Computed values

WC run on aluminum (space group I4/mmm), substitutional Ru impurity (RuAl), 6.25% Ru substitution finished: DOS near EF (about ±0.4 eV) = 0.431 states/eV per atom